Relaxed structures from a DFT study of an Al vacancy near the interface of Si3N4 on the polar faces of Al0.25Ga0.75N

They can include metastable forms and reference structures, such as a clean host or a free molecule. Learned potentials proposed many of the starting structures, and made any amorphous part.

A periodic cell (Al19Ga55H21N146Si50, charge -1), relaxed in r2SCAN:
291
Lattice="11.4786 0 0 -0.4415 11.4701 0 -0.3003 -0.2072 23.7841" pbc="T T T"
H 7.247 10.361 0.01
N 9.923 1.155 0.3
N 0.029 6.746 0.513
N 9.161 4.445 0.665
N 6.956 2.034 0.819
N 3.79 2.767 0.848
N 0.777 3.744 0.85
N 6.069 5.074 0.769
N 10.574 9.772 0.85
N 4.172 11.176 0.801
N 3.101 5.94 0.947
N 8.295 7.416 0.921
N 5.208 8.126 0.925
N 2.027 9.112 0.93
N 7.418 10.455 1.001
Ga 8.782 2.483 1.151
Al 9.222 11.046 1.24
Ga 10.14 7.926 1.31
Ga 6.496 0.328 1.407
Ga 5.664 3.231 1.405
Ga 2.537 4.208 1.392
Ga 10.944 4.923 1.376
Ga 7.837 5.596 1.428
Al 4.767 6.34 1.448
Ga 1.762 7.16 1.36
Ga 6.973 8.675 1.537
Ga 3.859 9.415 1.527
Ga 3.2 1.064 1.606
N 1.247 0.816 1.721
Al 0.721 10.372 1.656
N 0.667 1.48 3.123
N 8.892 2.479 3.203
N 9.268 10.895 3.19
N 11.009 4.813 3.301
N 10.134 7.824 3.284
N 6.58 0.202 3.364
N 5.719 3.327 3.37
N 2.659 4.062 3.367
N 7.864 5.536 3.357
N 4.864 6.339 3.374
N 1.763 7.106 3.374
N 3.589 0.958 3.493
N 6.98 8.613 3.452
N 3.925 9.326 3.453
N 0.892 10.022 3.48
Ga 10.242 1.185 3.779
Ga 0.897 3.427 3.762
Ga 7.078 2.008 3.889
Ga 9.252 4.255 3.91
Al 3.077 5.826 3.9
Ga 7.507 10.436 3.946
Ga 3.97 2.777 4.014
Al 6.13 5.062 3.965
Ga 0.002 6.578 3.977
Ga 8.363 7.33 3.957
Al 5.253 8.081 4.016
Al 2.182 8.812 4.041
Ga 10.553 9.613 3.968
Ga 1.844 0.337 4.097
Ga 4.43 11.135 4.061
N 10.187 1.203 5.797
N 0.821 3.484 5.808
N 3.037 5.825 5.84
N 7.044 1.942 5.882
N 9.291 4.277 5.872
N 6.148 5.035 5.855
N 0.01 6.533 5.936
N 8.374 7.342 5.902
N 5.234 8.116 5.9
N 2.216 8.819 5.938
N 10.571 9.621 5.913
N 7.474 10.444 5.911
N 1.772 0.415 6.011
N 3.95 2.741 5.954
N 4.43 11.109 6.014
Al 6.607 0.202 6.527
Ga 0.436 1.719 6.542
Ga 8.833 2.466 6.454
Ga 5.731 3.248 6.524
Ga 2.595 4.026 6.485
Al 11.036 4.755 6.457
Ga 7.92 5.536 6.478
Ga 4.811 6.303 6.51
Al 1.76 7.063 6.495
Ga 10.147 7.838 6.532
Ga 7.023 8.632 6.494
Al 3.941 9.348 6.541
Ga 9.262 10.914 6.518
Ga 3.534 0.954 6.601
Ga 0.871 10.093 6.589
N 6.58 0.201 8.434
N 8.805 2.475 8.416
N 11.036 4.759 8.375
N 7.865 5.533 8.42
N 1.758 7.071 8.386
N 6.981 8.61 8.444
N 3.957 9.312 8.429
N 0.454 1.682 8.521
N 5.675 3.268 8.488
N 2.64 3.986 8.464
N 4.861 6.297 8.474
N 10.139 7.885 8.475
N 9.251 10.903 8.48
N 3.471 0.987 8.555
N 0.879 10.162 8.552
Ga 9.243 4.285 8.995
Al 6.145 5.016 9.04
Ga -0.009 6.57 9.013
Ga 8.346 7.338 9.005
Al 5.257 8.071 9.027
Ga 10.125 1.219 9.101
Ga 7.027 1.984 9.077
Al 3.937 2.748 9.098
Ga 0.875 3.498 9.121
Ga 3.053 5.79 9.082
Ga 2.189 8.83 9.122
Ga 7.468 10.393 9.076
Ga 4.355 11.116 9.073
Al 1.755 0.435 9.166
Ga 10.586 9.671 9.189
N 9.221 4.295 10.927
N 6.154 4.989 10.937
N 0.002 6.622 10.94
N 8.363 7.368 10.915
N 5.231 8.071 10.914
N 10.092 1.281 11.049
N 3.928 2.758 11
N 2.987 5.826 11.032
N 7.454 10.397 11.042
N 4.289 11.033 11.011
N 1.712 0.441 11.094
N 7.066 1.968 11.055
N 0.84 3.481 11.123
N 2.201 8.788 11.088
N 10.577 9.74 11.209
Ga 10.987 4.849 11.521
Ga 6.49 0.156 11.591
Al 0.376 1.693 11.648
Al 8.81 2.566 11.569
Ga 5.696 3.22 11.627
Ga 7.887 5.605 11.566
Ga 4.806 6.257 11.551
Ga 10.117 7.884 11.596
Ga 7.002 8.582 11.558
Al 3.949 9.252 11.607
Ga 3.501 0.958 11.704
Al 1.687 7.052 11.675
Ga 2.623 4.045 11.779
Ga 9.15 11.012 11.757
Ga 0.962 10.104 11.867
H 0.245 1.501 13.225
H 3.743 1.125 13.285
N 6.096 0.004 13.42
N 8.947 2.939 13.374
N 10.795 5.192 13.444
N 6.976 8.273 13.444
N 8.078 5.763 13.484
N 5.011 6.101 13.451
N 1.391 7.145 13.544
N 9.99 7.809 13.489
N 4.057 8.686 13.553
N 5.575 3.14 13.726
N 2.947 4.274 13.654
N 9.018 -0.008 13.802
N 1.57 9.828 13.813
H -0.018 4.526 13.871
Si 9.149 4.559 13.926
H 6.544 3.393 13.953
Si 8.391 7.409 14.002
Si 5.485 7.612 14.041
H 4.261 9.619 13.95
Si -0.217 6.834 14.114
Si 4.549 4.652 14.213
H 0.439 2.641 14.295
Si 2.377 8.34 14.314
Si 5.596 1.339 14.445
H 9.319 10.973 14.359
Si 6.954 11.183 14.49
Si 8.833 1.719 14.559
N 0.542 3.385 14.998
N 7.255 1.387 15.142
Si 2.161 3.9 15.117
Si 0.883 10.6 15.106
N 1.512 0.801 15.373
N 10.657 10.644 15.522
N 9.191 4.312 15.593
N 3.356 2.738 15.703
N 8.448 7.855 15.707
N 4.645 0.465 15.767
N 10.088 1.833 15.758
N 5.673 7.656 15.751
N 6.577 10.178 15.793
N 4.691 4.836 15.945
N -0.402 6.784 15.862
Si 10.606 3.452 16.025
N 2.792 8.044 16
Si -0.115 0.802 16.138
Si 3.005 1.179 16.145
H 9.025 5.103 16.202
N 1.93 5.257 16.237
Si 7.02 8.587 16.3
Si 9.787 7.577 16.745
Si 4.354 7.929 16.747
N 1.264 10.016 16.744
Si 4.514 3.347 16.845
Si 5.25 10.866 16.783
H 6.402 2.072 16.942
Si 0.479 5.748 17.006
Si 3.42 5.398 17.052
Si -0.388 10.194 17.147
N 4.223 9.576 17.38
N 11.055 4.207 17.463
Si 2.488 9.164 17.455
N 5.669 2.371 17.59
H 6.783 6.05 17.689
N 2.562 1.361 17.789
N 10.277 8.91 17.78
N -0.171 0.31 17.856
N 9.37 6.429 17.935
N 4.034 6.704 17.949
N 6.811 0.124 18.04
N 3.458 4.007 18.048
N 7.047 8.763 18.011
H 1.996 0.628 18.191
N 0.578 6.749 18.434
H 8.697 2.141 18.496
Si 7.897 5.997 18.65
Si 7.327 10.359 18.745
Si 2.635 2.74 18.801
N 9.607 2.206 18.943
Si 10.022 3.886 18.901
Si 5.871 1.282 19.026
N 8.315 4.429 19.191
Si 10.539 6.513 19.224
N 2.078 8.856 19.185
Si 10.321 0.687 19.277
N 8.941 10.663 19.328
Si 10.071 9.298 19.482
Si 6.451 8.121 19.578
Si 4.233 6.276 19.683
N 4.928 -0.06 19.818
N 1.269 3.03 19.838
Si 1.576 7.27 19.791
N 10.89 4.977 19.918
N 3.789 2.309 19.971
N 5.386 4.906 20.02
N 2.532 5.862 20.12
N 7.463 6.867 20.1
N 4.843 7.92 20.135
N 6.365 2.485 20.243
N 9.862 7.776 20.158
N 6.572 9.747 20.17
Si 7.075 4.055 20.302
N 2.093 0.333 20.368
N -0.072 9.899 20.436
Si 1.672 10.076 20.428
Si 1.075 4.65 20.483
Si 4.859 3.378 20.628
Si 3.725 0.754 20.654
Si 4.725 9.74 20.676
Si 1.065 1.605 20.931
H -0.436 10.729 20.93
N 10.932 0.939 20.98
Si 8.665 7.39 21.326
N 0.677 7.375 21.389
H 0.129 8.234 21.351
N 3.076 9.892 21.542
N 8.263 0.315 21.811
Si 7.206 10.12 21.755
N 7.315 4.345 22.033
H 7.449 0.871 22.095
N 0.734 4.822 22.172
N 9.524 6.052 22.207
N 8.163 8.773 22.159
N 4.027 0.965 22.327
N 4.467 3.661 22.281
N 5.465 10.157 22.277
Si 9.691 1.268 22.373
N 1.614 2.265 22.437
N 10.067 3.057 22.36
H 5.428 6.159 22.386
Si -0.176 6.253 22.499
Si 8.943 4.419 22.677
Si 5.732 4.774 22.799
Si 3.987 10.86 22.831
Si 3.37 2.425 22.915
Si 0.323 3.347 22.98
H 10.358 9.536 23.614
H 7.937 7.361 23.693
H 4.937 7.981 23.688
H 1.772 8.903 23.69

A periodic cell (Al19Ga55H21N146Si50, charge -1, net moment 2 μB), relaxed in r2SCAN:
291
Lattice="11.4786 0 0 -0.4415 11.4701 0 -0.3003 -0.2072 23.7841" pbc="T T T"
H 7.352 10.317 0.017
N 9.997 1.132 0.349
N 0.038 6.677 0.532
N 1.903 0.169 0.624
N 9.179 4.414 0.683
N 6.991 2.004 0.817
N 3.836 2.729 0.844
N 6.098 5.036 0.773
N 2.149 8.872 0.848
N 10.565 9.695 0.832
N 4.334 11.081 0.78
N 0.788 3.662 0.874
N 8.308 7.37 0.924
N 5.26 8.05 0.914
N 3.133 5.817 0.972
N 7.485 10.415 1.014
Ga 8.801 2.463 1.178
Ga 10.142 7.869 1.317
Al 9.271 11.021 1.285
Ga 6.567 0.285 1.398
Ga 3.39 0.923 1.43
Ga 5.688 3.2 1.4
Ga 2.547 4.106 1.443
Ga 10.962 4.868 1.4
Ga 7.85 5.563 1.443
Ga 1.796 7.029 1.357
Al 0.838 10.135 1.408
Al 4.785 6.281 1.454
Ga 7 8.641 1.537
Ga 3.916 9.337 1.489
N 8.81 2.521 3.239
N 9.241 10.949 3.226
N 10.966 4.868 3.33
N 10.112 7.86 3.291
N 0.874 10.091 3.315
N 6.546 0.211 3.364
N 3.507 0.964 3.376
N 5.671 3.333 3.368
N 2.605 4.078 3.413
N 7.837 5.553 3.374
N 4.847 6.344 3.382
N 1.742 7.121 3.374
N 3.91 9.329 3.422
N 6.963 8.621 3.453
N 0.418 1.744 3.57
Ga 10.081 1.243 3.922
Ga 7.018 2.024 3.902
Ga 0.836 3.581 3.949
Ga 9.214 4.285 3.943
Al 3.062 5.845 3.909
Ga 10.55 9.666 3.92
Ga 1.75 0.413 3.957
Ga 3.912 2.771 3.984
Al 6.102 5.066 3.975
Ga -0.027 6.626 3.988
Ga 8.345 7.348 3.969
Al 5.233 8.09 4.011
Al 2.151 8.857 3.986
Ga 7.472 10.443 3.955
Ga 4.37 11.15 4.019
N 3.013 5.856 5.85
N 1.72 0.455 5.923
N 10.105 1.234 5.9
N 7 1.964 5.894
N 3.907 2.755 5.934
N 0.791 3.564 5.93
N 9.261 4.306 5.905
N 6.118 5.051 5.864
N -0.021 6.571 5.948
N 8.347 7.367 5.913
N 5.203 8.14 5.895
N 2.175 8.86 5.895
N 10.549 9.661 5.88
N 7.437 10.462 5.918
N 4.384 11.137 5.98
Al 6.563 0.221 6.521
Ga 0.397 1.751 6.545
Ga 8.769 2.508 6.507
Ga 5.684 3.264 6.525
Ga 2.585 4.063 6.519
Al 10.99 4.813 6.519
Ga 7.886 5.564 6.493
Ga 4.785 6.329 6.514
Al 1.732 7.102 6.487
Ga 10.123 7.882 6.528
Ga 6.989 8.652 6.499
Al 3.904 9.375 6.518
Ga 9.222 10.922 6.539
Ga 3.479 0.972 6.572
Ga 0.841 10.141 6.558
N 6.546 0.22 8.431
N 10.999 4.797 8.419
N 7.835 5.559 8.434
N 1.735 7.102 8.381
N 6.953 8.631 8.448
N 3.93 9.335 8.411
N 3.435 1.006 8.533
N 0.427 1.705 8.526
N 8.765 2.507 8.455
N 5.641 3.289 8.49
N 2.622 4.013 8.486
N 4.836 6.321 8.477
N 10.114 7.918 8.474
N 0.854 10.193 8.53
N 9.221 10.918 8.495
Ga 9.207 4.316 9.026
Al 6.115 5.037 9.047
Ga -0.031 6.609 9.024
Ga 8.322 7.365 9.012
Al 5.23 8.096 9.027
Ga 10.097 1.241 9.105
Ga 6.988 2.002 9.089
Al 3.909 2.763 9.103
Ga 0.851 3.522 9.128
Ga 3.03 5.82 9.089
Ga 2.163 8.861 9.115
Ga 7.436 10.414 9.082
Ga 4.321 11.138 9.066
Al 1.726 0.459 9.167
Ga 10.566 9.697 9.193
N 6.133 5.004 10.943
N -0.013 6.646 10.948
N 8.348 7.385 10.922
N 5.214 8.09 10.915
N 3.908 2.769 11.004
N 9.199 4.315 10.95
N 2.968 5.845 11.038
N 7.434 10.414 11.046
N 4.268 11.051 11.006
N 1.692 0.456 11.092
N 10.073 1.298 11.052
N 7.043 1.983 11.063
N 0.823 3.497 11.131
N 2.184 8.809 11.082
N 10.562 9.758 11.213
Ga 10.972 4.869 11.526
Ga 6.469 0.171 11.593
Al 8.791 2.581 11.577
Ga 5.675 3.233 11.634
Ga 7.865 5.623 11.58
Ga 4.787 6.274 11.556
Ga 10.102 7.903 11.604
Ga 6.986 8.599 11.562
Al 3.932 9.27 11.609
Ga 3.48 0.972 11.71
Al 0.356 1.708 11.652
Al 1.672 7.074 11.678
Ga 2.607 4.06 11.784
Ga 9.134 11.029 11.759
Ga 0.948 10.121 11.873
H 0.232 1.502 13.228
H 3.714 1.123 13.287
N 6.091 0.012 13.423
N 8.942 2.945 13.383
N 6.976 8.28 13.447
N 10.792 5.202 13.451
N 8.073 5.77 13.496
N 5.005 6.11 13.454
N 1.39 7.154 13.547
N 9.989 7.817 13.495
N 4.055 8.695 13.555
N 5.573 3.144 13.728
N 2.949 4.277 13.657
N 9.019 -0.003 13.803
N 1.57 9.834 13.816
H 6.545 3.394 13.948
H -0.019 4.534 13.874
Si 9.147 4.566 13.934
Si 8.392 7.416 14.008
Si 5.484 7.619 14.044
H 4.258 9.628 13.954
Si -0.217 6.841 14.119
Si 4.55 4.657 14.216
H 0.441 2.645 14.295
Si 2.378 8.345 14.319
H 9.319 10.973 14.357
Si 5.601 1.344 14.455
Si 6.953 11.185 14.488
Si 8.837 1.722 14.566
N 0.545 3.39 14.997
N 7.258 1.387 15.145
Si 2.167 3.898 15.12
Si 0.887 10.604 15.113
N 1.516 0.805 15.379
N 10.662 10.646 15.533
N 9.198 4.318 15.6
N 3.362 2.736 15.705
N 8.458 7.855 15.712
N 4.651 0.464 15.771
N 10.092 1.835 15.765
N 5.68 7.655 15.753
N 6.581 10.176 15.787
N 4.699 4.834 15.947
N -0.391 6.788 15.867
Si 10.613 3.455 16.028
N 2.799 8.045 16.004
Si -0.11 0.803 16.147
Si 3.012 1.178 16.149
H 9.037 5.107 16.212
N 1.94 5.254 16.241
Si 7.028 8.587 16.297
Si 4.361 7.926 16.75
N 1.276 10.018 16.749
Si 4.525 3.343 16.845
Si 9.798 7.58 16.753
Si 5.261 10.863 16.785
H 6.419 2.073 16.937
Si 0.491 5.748 17.01
Si 3.43 5.393 17.057
Si -0.375 10.196 17.157
N 4.234 9.573 17.384
N 11.068 4.205 17.467
Si 2.498 9.162 17.462
N 5.684 2.367 17.586
H 6.805 6.04 17.69
N 2.58 1.355 17.794
N 10.294 8.909 17.79
N -0.154 0.312 17.864
N 9.39 6.427 17.94
N 6.838 0.12 18.033
N 4.044 6.7 17.951
N 7.072 8.761 18.004
N 3.474 4.002 18.052
H 2.022 0.62 18.202
N 0.598 6.744 18.44
H 8.725 2.134 18.517
Si 7.919 5.986 18.651
Si 7.359 10.356 18.738
Si 2.653 2.733 18.807
Si 10.05 3.879 18.91
Si 5.897 1.276 19.02
N 9.635 2.2 18.965
N 8.342 4.421 19.193
Si 10.56 6.506 19.229
N 2.094 8.848 19.192
Si 10.352 0.683 19.295
N 8.968 10.662 19.342
Si 10.098 9.292 19.497
Si 6.485 8.116 19.571
Si 4.259 6.27 19.682
N 4.959 -0.064 19.809
N 1.282 3.02 19.834
Si 1.596 7.261 19.801
N 10.915 4.972 19.928
N 3.808 2.303 19.978
N 5.413 4.9 20.017
N 2.556 5.856 20.131
N 7.489 6.859 20.1
N 4.877 7.914 20.124
N 6.39 2.476 20.236
N 9.888 7.767 20.167
N 6.614 9.741 20.161
Si 7.104 4.043 20.304
N 2.127 0.324 20.375
N -0.043 9.889 20.449
Si 1.701 10.068 20.443
Si 1.098 4.637 20.495
Si 4.885 3.371 20.623
Si 3.76 0.744 20.66
Si 4.761 9.73 20.66
Si 1.103 1.595 20.942
N 10.968 0.929 20.997
H -0.405 10.708 20.961
Si 8.687 7.375 21.329
N 0.696 7.362 21.407
H 0.153 8.225 21.37
N 3.122 9.875 21.531
Si 7.237 10.104 21.753
N 8.31 0.297 21.864
N 7.345 4.323 22.037
H 7.499 0.852 22.159
N 0.75 4.813 22.188
N 9.539 6.035 22.217
N 8.191 8.757 22.164
N 4.079 0.949 22.332
N 4.502 3.649 22.277
N 5.51 10.136 22.253
Si 9.748 1.246 22.398
N 1.665 2.3 22.415
N 10.099 3.035 22.383
H 5.468 6.138 22.396
Si -0.166 6.234 22.51
Si 8.967 4.396 22.691
Si 5.764 4.75 22.804
Si 4.04 10.83 22.814
Si 3.404 2.413 22.907
Si 0.36 3.331 22.987
H 1.912 8.664 23.609
H 10.237 9.48 23.591
H 7.948 7.312 23.696
H 4.99 7.903 23.678

A periodic cell (Al19Ga55H21N146Si50, charge +1), relaxed in r2SCAN:
291
Lattice="11.4786 0 0 -0.4415 11.4701 0 -0.3003 -0.2072 23.7841" pbc="T T T"
H 7.418 10.248 0.033
N 0.021 6.692 0.532
N 9.172 4.371 0.669
N 6.965 1.967 0.793
N 3.797 2.719 0.825
N 0.758 3.677 0.794
N 6.075 5.026 0.779
N 2.098 8.918 0.83
N 4.259 11.07 0.761
N 3.102 5.817 0.944
N 8.274 7.353 0.921
N 5.222 8.046 0.917
N 10.481 9.76 0.866
N 1.477 0.433 0.991
N 7.464 10.4 1.032
N 0.596 1.178 1.142
Ga 8.785 2.307 1.328
Ga 10.094 7.862 1.338
Ga 6.555 0.261 1.43
Ga 5.705 3.2 1.421
Ga 10.922 4.842 1.415
Ga 1.768 7.021 1.379
Ga 3.554 0.968 1.519
Ga 2.509 4.115 1.455
Ga 7.844 5.528 1.459
Al 4.752 6.268 1.472
Ga 3.884 9.316 1.508
Al 0.742 9.991 1.498
Al 9.183 11.069 1.503
Ga 6.968 8.615 1.567
N 8.752 2.51 3.342
N 10.941 4.834 3.328
N 10.089 7.842 3.298
N 0.847 10.083 3.335
N 6.503 0.189 3.379
N 3.455 0.934 3.392
N 0.373 1.705 3.446
N 5.636 3.307 3.37
N 2.557 4.058 3.403
N 7.81 5.536 3.377
N 4.808 6.32 3.385
N 1.716 7.113 3.372
N 3.876 9.311 3.425
N 9.192 10.91 3.367
N 6.925 8.599 3.469
Al 3.022 5.82 3.937
Ga 1.649 0.452 4.025
Ga 10.103 1.251 3.99
Ga 6.975 2.001 3.974
Ga 3.871 2.775 4.011
Ga 0.784 3.48 3.958
Ga 9.187 4.276 3.984
Al 6.073 5.047 3.99
Ga -0.053 6.588 4.001
Ga 8.315 7.329 3.993
Al 5.2 8.061 4.034
Al 2.126 8.841 4.023
Ga 10.514 9.632 3.994
Ga 7.419 10.414 4.029
Ga 4.336 11.12 4.064
N 6.961 1.943 5.936
N 3.876 2.737 5.941
N 0.766 3.544 5.943
N 9.238 4.296 5.932
N 6.092 5.032 5.872
N 2.985 5.835 5.858
N 8.323 7.352 5.925
N 5.175 8.121 5.907
N 2.151 8.842 5.913
N 10.535 9.638 5.925
N 1.7 0.431 5.964
N 10.076 1.217 5.957
N -0.044 6.551 5.951
N 7.398 10.441 5.965
N 4.354 11.119 6.001
Ga 8.744 2.492 6.539
Ga 2.547 4.044 6.54
Al 10.973 4.792 6.539
Ga 7.861 5.548 6.516
Ga 4.758 6.308 6.532
Al 1.707 7.081 6.507
Ga 6.961 8.626 6.529
Al 3.88 9.353 6.546
Al 6.531 0.203 6.567
Ga 3.449 0.957 6.606
Ga 0.371 1.737 6.575
Ga 5.651 3.251 6.555
Ga 10.102 7.856 6.557
Ga 0.825 10.125 6.604
Ga 9.197 10.909 6.573
N 10.983 4.784 8.436
N 7.815 5.548 8.447
N 1.717 7.086 8.393
N 3.913 9.321 8.43
N 6.522 0.205 8.462
N 8.742 2.496 8.48
N 5.617 3.278 8.508
N 2.604 3.998 8.5
N 4.817 6.308 8.488
N 10.098 7.899 8.493
N 6.936 8.612 8.467
N 9.203 10.901 8.52
N 3.418 0.996 8.558
N 0.413 1.691 8.554
N 0.842 10.18 8.565
Ga 9.19 4.307 9.038
Ga -0.046 6.592 9.043
Ga 8.307 7.349 9.032
Al 5.214 8.081 9.043
Ga 10.08 1.228 9.12
Ga 6.967 1.991 9.108
Al 3.889 2.753 9.125
Ga 0.833 3.509 9.144
Al 6.098 5.026 9.061
Ga 3.012 5.804 9.1
Ga 2.149 8.841 9.132
Ga 7.419 10.396 9.096
Ga 4.298 11.123 9.088
Al 1.71 0.45 9.197
Ga 10.549 9.68 9.211
N 8.342 7.376 10.94
N 5.208 8.082 10.927
N 3.895 2.761 11.025
N 9.187 4.311 10.96
N 6.124 4.997 10.951
N 2.961 5.833 11.046
N -0.019 6.635 10.965
N 4.251 11.04 11.024
N 1.688 0.455 11.134
N 10.063 1.29 11.065
N 7.028 1.972 11.077
N 0.812 3.491 11.145
N 2.18 8.79 11.092
N 7.426 10.401 11.052
N 10.556 9.748 11.227
Ga 10.959 4.859 11.529
Ga 6.461 0.154 11.588
Al 8.776 2.575 11.574
Ga 5.667 3.23 11.639
Ga 7.854 5.614 11.587
Ga 4.779 6.268 11.556
Ga 10.098 7.893 11.613
Ga 6.981 8.59 11.57
Al 3.926 9.258 11.621
Ga 3.484 0.968 11.723
Al 0.34 1.709 11.668
Al 1.668 7.058 11.684
Ga 2.593 4.055 11.791
Ga 9.124 11.019 11.755
Ga 0.945 10.104 11.864
H 3.83 1.157 13.317
H 0.191 1.547 13.252
N 6.076 -0.033 13.414
N 8.921 2.948 13.379
N 10.79 5.184 13.462
N 8.07 5.769 13.504
N 5.005 6.107 13.45
N 10.002 7.803 13.509
N 6.986 8.281 13.46
N 1.4 7.131 13.562
N 4.07 8.676 13.565
N 5.565 3.148 13.722
N 2.934 4.28 13.669
N 9.003 -0.007 13.787
N 1.62 9.813 13.79
H 6.536 3.393 13.948
H -0.019 4.52 13.872
Si 9.137 4.56 13.934
Si 8.4 7.408 14.005
Si 5.497 7.609 14.042
H 4.269 9.615 13.951
Si -0.208 6.819 14.118
Si 4.547 4.657 14.203
H 0.425 2.683 14.29
Si 2.4 8.322 14.31
H 9.309 10.969 14.325
Si 5.56 1.324 14.4
Si 8.803 1.715 14.537
Si 6.942 11.175 14.47
N 0.546 3.373 15.049
N 7.228 1.378 15.113
Si 2.171 3.895 15.134
Si 0.947 10.603 15.063
N 1.566 0.81 15.306
N 10.708 10.649 15.438
N 9.186 4.318 15.607
N 10.066 1.824 15.736
N 3.382 2.751 15.713
N 8.471 7.85 15.715
N 4.653 0.46 15.762
N 5.694 7.651 15.757
N 6.595 10.178 15.789
N 4.712 4.858 15.932
N -0.384 6.756 15.876
Si -0.075 0.827 15.99
Si 10.581 3.438 16.033
N 2.81 8.039 16.013
Si 3.038 1.184 16.123
H 9.024 5.116 16.206
N 1.945 5.231 16.284
Si 7.04 8.587 16.281
Si 9.816 7.58 16.738
Si 4.381 7.938 16.748
N 1.299 10.051 16.728
Si 4.567 3.365 16.82
Si 5.271 10.874 16.762
H 6.437 2.061 16.887
Si 0.494 5.735 17.021
Si 3.459 5.408 17.054
Si -0.365 10.216 17.064
Si 2.514 9.174 17.431
N 4.25 9.587 17.379
N 11.022 4.131 17.512
N 5.729 2.384 17.555
N -0.143 0.374 17.719
H 6.818 6.062 17.708
N 2.594 1.372 17.766
N 10.326 8.936 17.752
N 6.87 0.143 18.013
N 9.415 6.445 17.952
N 4.071 6.716 17.957
N 7.098 8.771 17.997
N 3.545 4.024 18.055
H 2.092 0.617 18.204
N 0.613 6.742 18.446
Si 7.941 6.025 18.656
Si 7.386 10.372 18.691
Si 2.713 2.754 18.762
H 8.579 2.159 18.928
Si 5.927 1.31 18.988
Si 10.035 3.928 18.958
Si 10.432 0.638 19.113
N 8.349 4.451 19.215
Si 10.58 6.528 19.237
N 2.12 8.854 19.172
N 9.514 2.162 19.341
N 9.013 10.679 19.296
Si 10.146 9.304 19.457
Si 6.524 8.15 19.566
Si 4.282 6.314 19.676
N 5.021 -0.047 19.801
N 1.366 3.078 19.809
Si 1.614 7.283 19.793
N 3.855 2.299 19.945
N 10.937 4.996 19.945
N 5.423 4.935 20.032
N 2.582 5.888 20.134
N 7.517 6.891 20.115
N 4.918 7.959 20.123
N 6.676 9.786 20.15
N 6.422 2.52 20.221
N 9.916 7.8 20.161
N 2.194 0.327 20.327
Si 7.075 4.121 20.306
N 0.003 9.911 20.413
Si 1.752 10.074 20.406
Si 1.155 4.684 20.472
Si 3.816 0.748 20.637
Si 4.896 3.389 20.611
Si 4.821 9.768 20.642
N 11.1 0.963 20.742
Si 1.203 1.63 20.835
H -0.368 10.706 20.941
Si 8.717 7.427 21.332
Si 9.651 1.629 21.385
N 0.713 7.379 21.413
H 0.167 8.239 21.375
N 3.174 9.895 21.516
Si 7.302 10.177 21.724
N 8.437 0.44 21.85
N 7.317 4.368 22.042
N 0.768 4.823 22.164
N 9.537 6.059 22.216
N 8.258 8.842 22.155
N 5.579 10.218 22.247
N 4.074 0.957 22.325
N 10.056 3.05 22.268
N 4.483 3.66 22.262
H 7.704 0.957 22.355
N 1.652 2.258 22.384
H 5.421 6.157 22.417
Si -0.159 6.247 22.512
Si 8.922 4.434 22.704
Si 5.732 4.769 22.814
Si 4.075 10.848 22.79
Si 3.406 2.42 22.885
Si 0.371 3.339 22.914
H 1.861 8.666 23.592
H 10.059 9.528 23.629
H 7.912 7.271 23.694
H 4.955 7.88 23.68
